Q: What does LAK on r2SCAN geometries give for a Zn atom (bonded to 4 O at 1.95 to 2.01 Å) in amorphous In-Zn oxide (In:Zn = 1:5) (defect-free, quenched sample 3) (remark: such values missed their lab check; a learned potential made the glass)?
A: The ⁶⁷Zn C_Q is 20.2 MHz.

Q: What does r2SCAN with semicore states give for a Zn atom (bonded to 3 O at 1.83 to 1.94 Å) in amorphous Ga-Zn oxide (Ga:Zn = 1:2) (defect-free, quenched sample 4) (remark: such values missed their lab check; a learned potential made the glass)?
A: The ⁶⁷Zn C_Q is 55.0 MHz.

Q: What does r2SCAN with semicore states give for a Zn atom (bonded to 4 O at 1.94 to 2.01 Å) in amorphous Ga-Zn oxide (Ga:Zn = 1:5) (defect-free, quenched sample 3) (remark: such values missed their lab check; a learned potential made the glass)?
A: The ⁶⁷Zn C_Q is -10.3 MHz.

Task: estimate the r2SCAN meta-GGA result for a Zn atom (bonded to 4 O; 2.96 Å from the defect) at an O vacancy (charge +2; the missing O was bonded to 4 Zn; nearest metals Zn at 2.4 Å, Zn at 2.8 Å, Zn at 3.0 Å, Zn at 3.1 Å and Ga at 3.6 Å) in amorphous indium gallium zinc oxide with an atomic ratio of In:Ga:Zn = 1:3:6 (remark: such values missed their lab check; a learned potential made the glass; includes a lasting rearrangement of the glass).
Answer: ⁶⁷Zn C_Q -22.9 MHz and electric field gradient asymmetry parameter 0.76

Task: estimate the r2SCAN meta-GGA result for a Zn atom (bonded to 4 O; 3.62 Å from the defect) at interstitial H (charge +1; as a hydroxyl; nearest metals Zn at 2.3 Å, Zn at 2.4 Å, Ga at 2.8 Å, Zn at 3.1 Å and Ga at 3.2 Å) in amorphous In-Ga-Zn oxide (In:Ga:Zn = 1:1:2) (remark: such values missed their lab check; a learned potential made the glass).
Answer: ⁶⁷Zn C_Q -15.6 MHz and electric field gradient asymmetry parameter 0.77

Q: What does LAK on r2SCAN geometries give for a Zn atom (bonded to 4 O at 1.87 to 2.09 Å) in amorphous In-Zn-O with In:Zn = 1:3 (quenched, defect-free, sample ID 6) (remark: such values missed their lab check; a learned potential made the glass)?
A: The ⁶⁷Zn C_Q is -22.9 MHz.

Q: What does r2SCAN with semicore states give for a Zn atom (bonded to 4 O at 1.94 to 2.02 Å) in amorphous Ga-Zn oxide (Ga:Zn = 1:1) (defect-free, quenched sample 8) (remark: such values missed their lab check; a learned potential made the glass)?
A: The ⁶⁷Zn C_Q is -13.8 MHz.

Q: What does LAK on r2SCAN geometries give for a Zn atom (bonded to 4 O; 2.46 Å from the defect) at interstitial H (charge -1; as H on metal; nearest metals Zn at 1.6 Å, In at 1.9 Å, Zn at 2.4 Å, Zn at 2.5 Å and Ga at 2.9 Å) in amorphous indium gallium zinc oxide with an atomic ratio of In:Ga:Zn = 2:1:3 (remark: such values missed their lab check; a learned potential made the glass; usually not the lowest form at this charge)?
A: The ⁶⁷Zn C_Q is 14.5 MHz.

Task: estimate the r2SCAN meta-GGA result for a Zn atom (bonded to 4 O and 1 H; to 4 O without the defect; 1.99 Å from the defect) at an O vacancy holding one H (charge +1; as H on metal; the missing O was bonded to 2 Ga and 1 Zn; nearest metals Ga at 1.7 Å, Zn at 2.2 Å, Ga at 2.9 Å, Ga at 3.0 Å and Zn at 3.3 Å) in amorphous indium gallium zinc oxide with an atomic ratio of In:Ga:Zn = 1:2:1 (remark: such values missed their lab check; a learned potential made the glass; includes a lasting rearrangement of the glass).
Answer: ⁶⁷Zn C_Q -26.0 MHz and electric field gradient asymmetry parameter 0.52

Task: estimate the r2SCAN meta-GGA result for a Zn atom (bonded to 4 O; 3.89 Å from the defect) at interstitial H (charge -1; as H on metal; nearest metals In at 1.9 Å, In at 1.9 Å, In at 2.5 Å, In at 3.1 Å and In at 3.4 Å) in amorphous In-Zn oxide (In:Zn = 2:1) (remark: such values missed their lab check; a learned potential made the glass; the structure isn't a minimum in HSE06; usually not the lowest form at this charge; includes a lasting rearrangement of the glass).
Answer: ⁶⁷Zn C_Q -22.8 MHz and electric field gradient asymmetry parameter 0.23

Q: What does LAK on r2SCAN geometries give for a Zn atom (bonded to 4 O at 1.94 to 2.02 Å) in amorphous In-Zn oxide (In:Zn = 1:2) (defect-free, quenched sample 4) (remark: such values missed their lab check; a learned potential made the glass)?
A: The ⁶⁷Zn C_Q is 15.0 MHz.

Q: What does HSE06 on r2SCAN geometries give for a Zn atom (bonded to 4 O; 3.97 Å from the defect) at an O vacancy with one H 3.8 Å away (charge -1; as H on metal; the missing O was bonded to 1 In, 1 Ga and 2 Zn; the metals nearest to the vacant site are Zn at 1.6 Å, In at 1.6 Å, Zn at 2.1 Å, Zn at 2.4 Å and Ga at 2.9 Å) in amorphous indium gallium zinc oxide with an atomic ratio of In:Ga:Zn = 1:1:4 (remark: such values missed their lab check; a learned potential made the glass; it may ionize in a larger cell; metals trap two of the electrons, and in HSE06 such forms are almost never as stable as charge +1; the sign means little, as η is near 1)?
A: The ⁶⁷Zn C_Q is -31.9 MHz.

Task: estimate the r2SCAN with semicore states result for a Zn atom (bonded to 6 O at 2.07 to 2.21 Å) in amorphous indium gallium zinc oxide with an atomic ratio of In:Ga:Zn = 2:1:1 (quenched, defect-free, sample ID 8) (remark: such values missed their lab check; a learned potential made the glass).
Answer: ⁶⁷Zn C_Q 7.4 MHz

Task: estimate the r2SCAN with semicore states result for a Zn atom (bonded to 4 O at 1.96 to 2.12 Å) in melt-quenched amorphous InGaZnO$_4$ (quench rate 3 K/ps) (quenched, defect-free, sample ID 6) (remark: such values missed their lab check; a learned potential made the glass).
Answer: ⁶⁷Zn C_Q -21.4 MHz